First-principles data

Hf0.5Zr0.5O2 with the monoclinic P21/c structure and dual cation substitution by La (12.5%) and Mo (6.25%), fully relaxed, single Hf13Zr13La4Mo2O64 SQS by DFT-HSE06 (remark: not checked against measurements; the monoclinic phase is strongly distorted) → average high-frequency dielectric constant ε∞ 4.44
C2H4* dissociation to CH2CH* + H* at the (100) surface of rhodium by harmonic transition-state theory on r²SCAN+rVV10//rev-vdW-DF2 (remark: the same calculation in rev-vdW-DF2 missed its lab check on barriers) → log10(k1/s⁻¹), forward step, T = 200 °C 10.9, log10(k1/s⁻¹), forward step, T = 300 °C 11.2, log10(k1/s⁻¹), forward step, T = 400 °C 11.4, log₁₀(k_−1/s⁻¹), reverse step, per site with θ = 1 for each reacting adsorbate, T = 300 °C 7.4, log10 of the reactive sticking coefficient at 300 °C 0.0
low-density a-InGaZnO4 (ρ = 4.75 g/cm³), O atom (neighbours Ga at 1.85 Å (which has 4 O), Zn at 1.94 Å (4 O), Zn at 2.00 Å (4 O)), lower-energy rearrangement of defect-free quenched sample 5, with a broadening of 1 eV, photon energies calibrated to the peak measured for ZnO by LAK with a full core hole on r²SCAN geometries (remark: not checked against measurements; a learned potential made the glass) → X-ray absorption cross-section σ at O K-edge peak 1 of 3 1.06 Mb, absolute height of the 2nd of 3 peaks in the oxygen K-edge absorption spectrum 0.81 Mb, O K-edge XANES peak cross-section (peak 3 of 3) 0.45 Mb
rutile titanium(IV) oxide, Tc_{Ti} defect, in the q = +3 charge state by DFT-r2SCAN → average Bader charge of 5 O atoms 1.8 Å from the defect center -0.99 e, atoms-in-molecules (AIM) charge of one oxygen atom 2.1 Å from the defect's center -1.13 e, average Bader charge of 2 Ti atoms 3.1 Å from the defect center 2.32 e, average Bader charge of 3 O atoms 3.4 Å from the defect center -1.16 e, average Bader charge of 3 O atoms 3.5 Å from the defect center -1.15 e, atoms-in-molecules (AIM) charge of one oxygen atom 3.6 Å from the defect's center -1.16 e
Si(100)-(2×1), with one Br on each dimer atom, one impact of a neutral 50 eV Ar atom, incident along the normal, aimed at a point 0.1 Å from the highest Si atom, on a line that passes 0.77 Å from Br 2.1 Å above the top and 0.10 Å from Si at the top, slab at 0 K by r²SCAN molecular dynamics (remark: one trajectory, not a mean) → kinetic energy of all atoms neither sputtered nor reflected at the end of the run (531 fs) 7.35 eV, potential energy change at the end of the simulation (531 fs) 21.19 eV, E_diss (damping into the surrounding solid, end of the 531 fs run) 14.30 eV
rutile TiO2–ZrO2 with (101) superlattice ordering, 1/3 cation-layer stacking, stress-free Pc structure by r²SCAN+rVV10 (remark: not checked against measurements) → avg. bond distance for Ti 1.946 angstrom, shortest Ti bond length 1.866 angstrom, Ti-site ECoN 5.3, greatest distance of any Ti atom from its ideal site 0.17 angstrom, avg. bond distance for Zr 2.097 angstrom, shortest Zr bond length 2.075 angstrom
bare tetragonal W2N(001), of the β-Mo2N type, ordered monolayer of the phosphonic acid C8H19O3P (R-PO(OH)2 → RPO3H* + ½ H2, R = octyl), 3.64 molecules per nm², 2 per cell by BEEF-vdW on rev-vdW-DF2 geometries (remark: not checked against measurements) → work function Φ of the uncoated substrate 4.18 eV
rearranged form of bare monoclinic ZrO2(001), after adsorbing 16.8 HF per nm², removal of one surface atom as H2O(g), 1.07 nm² cell by r²SCAN+rVV10 (remark: not checked against measurements; a rebuilt layer, which a real surface needn't reach; an upper bound) → removal energy at the easiest site found, with any ligands taken from the surface 1.10 eV
threefold As with two Ga and one As neighbour, carrying a dangling bond, near the interface of Al2O3 on As-terminated GaAs(001), 1.6 Å into the GaAs from interface 2, the lower As-terminated (001) face of GaAs against Al2O3, total charge 0, reaction: As-H → H in one of that atom's back bonds by DFT-HSE06 (remark: one path at one site in one model; the bonds that change differ from those named; not checked against measurements) → energy of the transition state relative to the neutral passivated site alone 0.89 eV, energy of the final state relative to the neutral passivated site alone -0.33 eV
amorphous In-Ga-Zn oxide (In:Ga:Zn = 1:1:2), O atom (neighbours Zn at 1.90 Å (which has 4 O), Zn at 2.04 Å (4 O), In at 2.14 Å (5 O), In at 2.39 Å (6 O)), defect-free, quenched sample 8, 1 eV broadening, energy scale calibrated to ZnO's measured peak by LAK with a full core hole on r²SCAN geometries (remark: not checked against measurements; a learned potential made the glass) → X-ray absorption cross-section σ at O K-edge peak 1 of 4 0.98 Mb, absolute height of the 2nd of 4 peaks in the oxygen K-edge absorption spectrum 0.64 Mb, O K-edge XANES peak cross-section (peak 3 of 4) 0.61 Mb, O K-edge XAS peak cross-section (peak 4 of 4) 0.45 Mb
gaseous Ni(SiH3)(dmap), dmap: 1-dimethylamino-2-propoxide by r²SCAN-D4//ωB97X-D3(BJ) (remark: the singlet is spin-contaminated, so the true gap may be twice this) → singlet–triplet gap (ES − ET) 32.9 kJ/mol
aqueous [TaO(C2H4NO2)2(OH)2]⁻, pentagonal bipyramidal, singlet, ligand bound by 2 amine N and 2 carboxyl O; ligand, in any protonation state: glycinate by ωB97M-V/SMD//B3LYP-D4 with no outer waters → lowest Wiberg bond index (WBI) among the Ta–carboxyl O bonds 0.44, highest Ta–O(carboxyl) Wiberg bond order 0.46, Wiberg index of the tantalum–amine nitrogen bond 0.40, Wiberg bond index (WBI) of the Ta–oxo bond 1.58, minimum Ta–OH Wiberg bond order 0.53, maximum tantalum–hydroxide bond order (Wiberg) 0.73
the aqueous half-reaction [CuF2(H2O)4]⁺ + e⁻ ⇌ [CuF2(H2O)4] by ωB97M-V/C-PCM//B3LYP-D4 with no outer waters and a literature proton hydration energy (remark: the same calculation in ωB97M-V/SMD missed its lab check) → standard reduction potential on the SHE scale 3.29 V
cleavage of the Ta–O bond by H3PO4 in water for the TaO(OH)2-OTaO(OH)2 cluster model of Ta2O5, 1 M etchant, 2 more waters treated explicitly, bond from the metal to the incoming group forms first by ωB97M-V/SMD//B3LYP-D4 (remark: this method missed its lab check; the change with temperature is unreliable; a lower path may exist; the metal has fewer neighbors than in many solids, so may react far more easily than its film; the metal may hold too few waters; ωB97M-V's barriers on metals are below measured ones; forms with a further bridge, which can be much lower, were left out) → effective activation Gibbs energy at 80 °C (maximum rise above the lowest preceding minimum, reactants included) 69.5 kJ/mol, log10 k (Eyring, per bond, k in s⁻¹, 80 °C, 1 M etchant) 2.6, effective activation Gibbs energy at 160 °C (maximum rise above the lowest preceding minimum, reactants included) 69.8 kJ/mol, log10 k (Eyring, per bond, k in s⁻¹, 160 °C, 1 M etchant) 4.5
Cu(P(CH3)3)Cp adsorbed on Al-terminated θ-CuAl2(001) precovered with 21.9 Cu per nm², cell cross-section 1.83 nm^2 by rev-vdW-DF2 (remark: this method missed its lab check on clean surfaces; the layer has a lower arrangement that the search missed; the layer is metastable) → formation energy (against Cu(P(CH3)3)Cp(g)) -2.63 eV, weakening of adsorption relative to the clean surface (positive if weaker) -0.86 eV
formation of [Ce(C3H2O4)(OH)(H2O)4]⁺(aq) from [Ce(C3H3O4)(OH)(H2O)6]²⁺(aq) with release of H⁺ and 2 H2O into solution, ligand, in any protonation state: malonate by ωB97M-V/C-PCM//B3LYP-D4 with no outer waters and a literature proton hydration energy (remark: the same calculation in ωB97M-V/SMD missed its lab check) → acid dissociation constant (pKa) at 25 °C -3.5
α-cristobalite SiO2(101) slab with 4.9 single Si–OH groups per square nanometer of surface, reaction O-GaMe2* + tBuOH → O-GaMe(OtBu)* + CH4 (co-reactant's ligand exchange; following O-H* + GaMe3 → O-GaMe2* + CH4; the grafted Ga is bonded to one O and one OH of the surface), slab area 1.63 nm² per cell by HSE06-D3(BJ)//r²SCAN+rVV10 (remark: not checked against measurements) → reactant Ead (negative for exothermic adsorption) -1.06 eV, reaction energy from separated reactants to separated products -0.70 eV, energy of reaction ΔEr at the most favourable site studied (reactants and products both separated) -1.23 eV, net energy change for adsorption plus surface reaction, starting from separated reactants and excluding product desorption -0.95 eV, desorption energy E_des of the gaseous product 0.25 eV
the reaction Ir(EtCp)(chd)* + O* → Ir(chd)* + cyclo[C(CH2CH3)(O)CHCHCHCH]* on Ir(100), chd: 1,3-cyclohexadiene by rev-vdW-DF2 (remark: this method missed its lab check; an adsorbed state has a lower form, perhaps behind a barrier; DFT didn't follow the whole path) → barrier height from the separately adsorbed reactants 0.35 eV
amorphous In2O3, O atom (bonded to 4 In; 2.82 Å from the defect) at interstitial H (charge +1; as a hydroxyl; nearest metals In at 2.4 Å, In at 2.4 Å, In at 2.5 Å, In at 2.7 Å and In at 3.5 Å) by HSE06 on r²SCAN geometries (remark: such values missed their lab check; a learned potential made the glass; the structure isn't a minimum in HSE06) → C_Q(¹⁷O) -1.61 MHz
titanium(III) nitride (TiN) (space group Fm-3m, #225), periodically ordered alloy containing 1 F_N per 8 N lattice sites, neutral Ti8N7F cell of symmetry Fm-3m, in tension along [100], other stresses relaxed by DFT-r2SCAN → true stress at 15% elongation 26.1 GPa, true stress at 17.5% elongation 25.7 GPa
the reaction W(CH3)6* → W(CH2)(CH3)5* + H* on Si-terminated tetragonal WSi2(112) precovered with 14.5 Si per nm², 1.24 nm² cell by harmonic transition-state theory on rev-vdW-DF2 (remark: this method missed its lab check on clean surfaces' barriers; an adsorbed state may be short-lived; the search may have missed a lower arrangement of the layer; a lower path, on which other bonds change too, may exist; the barrier may be too low, as DFT didn't follow the whole path; may be too fast, as any rise to the separated fragments isn't counted) → log10(k1/s⁻¹), forward step, T = 200 °C -5.8, log10(k1/s⁻¹), forward step, T = 300 °C -2.3, log10(k1/s⁻¹), forward step, T = 400 °C 0.1
GaN:Be,Sn (8.33 and 8.33 cat%, respectively), layered hexagonal structure with the layers fixed flat, fully relaxed, single Ga40Be4Sn4N48 SQS by DFT-r2SCAN (remark: not checked against measurements) → a 3.285 angstrom, c-axis lattice parameter 4.851 angstrom
hafnium(IV) silicate (HfSiO4) (space group I41/amd, #141), Ni_{Hf} defect, charge -2, spin 1, about C2v symmetry, nucleus: O with 1 Si at 1.61 Å, 1 Hf at 2.06 Å and 1 Ni at 2.13 Å, 2.13 Å from the atom with the most spin, mean of 2 alike by DFT-HSE06 → net p-electron spin within the atom's projector augmented-wave sphere 0.032 electrons
gallium dangling bond back-bonded to three arsenic atoms near the interface of Al2O3 with the (110) surface of In0.5Ga0.5As, 1.2 Å into the In0.5Ga0.5As from interface 1, the upper (110) face of In0.5Ga0.5As against Al2O3, total charge 0, reaction: Ga• + NH3 → Ga-NH2 + H by DFT-r2SCAN (remark: one path at one site in one model; the released atom ends up bonded, not free; not checked against measurements) → initial-state energy relative to the isolated neutral dangling bond and gas-phase NH3 -0.05 eV, ΔETS vs. DB⁰ + NH3(g) 0.99 eV
calcium-doped wurtzite ZnS (4.17% of cation sites), fully relaxed, single Zn46Ca2S48 SQS by DFT-PBEsol (remark: not checked against measurements) → a 3.810 angstrom, c-axis lattice parameter 6.236 angstrom
unsupported (001) nanosheet comprising 6 cationic layers of m-Hf0.5Zr0.5O2 (P21/c), Hf and Zr on alternating planes, 2×1 lateral cell, bare faces, 2 Gd_Hf + 1 V_O in each 53 Å² cell, dopants in the first subsurface cation plane of the face that had the lower vacuum level prior to doping by one-shot HSE06 on r²SCAN+rVV10 orbitals and geometries (remark: not checked against measurements; includes a lasting rearrangement of the host; the k-mesh can miss a band edge; 4f levels left out) → ionisation energy at the face with the higher vacuum level before doping 8.88 eV, IP at the lower-vacuum-level face (pre-doping) 7.82 eV, electron affinity of the surface that had the higher vacuum level before doping 3.86 eV, electron affinity at the face with the lower vacuum level before doping 2.80 eV, theoretical VBM–CBM gap (counting any surface states) 5.02 eV
wurtzite-type GaN with lithium substituted on 8.33% and hafnium on 16.7% of the cation sites, zero pressure, single Ga36Hf8Li4N48 SQS realization, uniform (no nucleation or domain walls) switching through the layered hexagonal structure by r²SCAN+rVV10 → average relative displacement of anions and cations on polarization reversal 1.220 angstrom, effective charge per anion over the polarization reversal path -3.01 e
hydroxylated monoclinic HfO2(-111), with 2.3 terminal OH and 2.3 bridging OH per nm², surface O atom (bonded to Hf, and to Sb of the adsorbate; accepting an H bond from O; level with the adsorbate-free surface's top heavy atom) beside the adsorbed product of the step O-H* + Sb(NMe2)3 → O-Sb(NMe2)2* + HNMe2, coverage 0.76 per nm² by r²SCAN on r²SCAN+rVV10 geometries (remark: the product may have lower forms; less sure, as electrons probably drifted into a level that the hole pulls down) → Bader charge on core-ionised O, counting the hole's positive charge -0.77 e
the reaction Sc(MeCp)3* → Sc(MeCp)2* + (MeCp)* on Al/Sc-terminated Al3Sc(111) precovered with 2.0 (MeCp) per nm², 2.03 nm² cell by harmonic transition-state theory on rev-vdW-DF2 (remark: this method missed its lab check on clean surfaces' barriers; the barrier may be too high, as the path starts above the reactants' lowest state; the surface itself rearranges; the layer rearranges into a higher form than its reference, and a lower one may exist; any barrier to entering the layer is left out; no saddle, and the path may rise further; may be too fast, as any rise to the separated fragments isn't counted) → log10(sr) at 300 °C, with sr the reactive sticking coefficient without blocking by the layer -3.6
hafnium disilicide (HfSi2) (space group Cmcm, #63), freestanding 3.16-nm-thick (010)-oriented thin film, 21 atomic planes, both surfaces ending in Si 2.10 Å above the adjacent Hf plane as cut by DFT-r2SCAN (remark: not checked against measurements) → E − E_bulk per atom (0 K, μ of excess atoms set to that of diamond-cubic Si) 0.125 eV atom⁻¹, 0 K surface excess energy per nominal area with a diamond-cubic silicon reservoir for off-stoichiometric atoms 1.96 J/m2
cadmium-doped wurtzite ZnO (25% of cation sites), (0001) epitaxial film, -3% biaxial strain, alloy modeled by one Zn36Cd12O48 SQS by DFT (LDA) (remark: not checked against measurements) → a 3.180 angstrom, c-axis lattice parameter 5.440 angstrom
β-gallium sesquioxide, (S_{O} + Li_{Ga}) complex, charge +1, spin 1/2, on the Ga site with 4 O at a mean 1.84 Å and the O site with 3 Ga at a mean 1.91 Å, about C1 symmetry, nucleus: S with 1 O at 1.59 Å, 1 Ga at 2.38 Å and 1 Li at 2.47 Å, part of the defect and with the most spin by PBEsol on HSE06 geometries (remark: this charge is never the stable one; the isotropic part lacks core polarization) → isotropic ³³S hyperfine constant 26.3 MHz, anisotropic ³³S hyperfine parameter b (A∥ = a + 2b) 63.3 MHz